- hydroxylated α-Al2O3(0001), with 15.3 bridging OH per nm², reaction O-H* + Al(acac)3 → O-Al(acac)2* + Hacac (first ligand exchange), 1.37 nm² cell: RPBE//r2SCAN+rVV10 (remark: not checked against measurements; other bonds change too) ΔE from infinitely separated reactants to infinitely separated products 1.74 eV, reaction energy ΔEr before product desorption, referenced to the separated reactants 2.74 eV, desorption energy E_des of the gaseous product -0.99 eV
- decomposition of Co(CH2CHCH2)(CO)3* to Co(CH2CHCH)(CO)3* + H* over Co/Si-terminated CoSi(100) in the presence of coadsorbed CH2CHCH2 (2.6 nm⁻²), 1.56 nm² cell: rev-vdW-DF2 (remark: this method missed its lab check on clean surfaces' barriers) activation energy from the adsorbed reactant 0.67 eV, ETS(covered) − ETS(clean), both relative to the gas phase 0.57 eV